Calculated properties

compound; symmetry; case; functional; remark; result
wurtzite GaN; No. 186; Al-Zn pair (AlGa–ZnGa), charge 0, spin 1/2, about C1 symmetry, nucleus: Ga with 4 N at 1.93 to 1.96 Å, 1.95 Å from the atom with the most spin, the highest in isotropic coupling's size of 3 such; PBEsol on HSE06 geometries; -; "⁶⁹Ga quadrupolar coupling constant C_Q 10.2 MHz; site spin magnetisation (Voronoi-cell integration) -0.001 electrons"
bare CoSi2(111), ending in a Si-Co-Si trilayer; -; "surface Co atom (bonded to 7 Si, and to Al of the adsorbate; 0.5 Å below the adsorbate-free surface's top heavy atom) beside reacted AlMeCl2 (split into AlCl2 (on Co) and CH3 (on Si)), coverage 0.91 per nm²"; PBEsol ΔSCF on r²SCAN+rVV10 geometries; "its lab check passed, but had no case like this; other products may be lower"; Co 2p3/2 core-level shift with respect to the substrate line -0.06 eV